Computed values

Within DFT-HSE06, the (100) surface of CuP10 [P-1] (ending in 4 P over 3 P, from the bulk band edges) is found to have an electron affinity of 3.73 eV.
A (101)-oriented surface of ThCr2Ge2 [I4/mmm] (terminated by a half layer of Th, with Cr beneath) was studied in DFT-r2SCAN, where its direction-averaged surface stress (tensile positive) equals 0.1 N/m.
A neutral O monovacancy (on the site with bonds of Zn 1.98, In 2.15, In 2.17, In 2.17 Å) in InGaZnO4 (ordered crystalline, q = 0) was studied in DFT-HSE06 (remark: this method missed its lab check), where its formation energy relative to ½ O2(g) equals 4.17 eV.
A Li substitutional on Ca in orthorhombic CaZrO3 [Pnma] was studied in r²SCAN with HSE06 band edges, where its ZPL of the conduction-band-to-defect transition (initial charge state 0) equals 4.69 eV, its Franck–Condon shift for electron capture at charge 0 equals 1.23 eV, its average phonon energy for electron capture in charge state 0 equals 51 meV, its lower bound on the HR factor for electron capture at charge 0 equals 24.1, its classical NMP barrier (e⁻ capture, initial charge state 0) equals 2.42 eV and its peak emission energy Eem for electron capture at charge 0 (if radiative) equals 3.46 eV.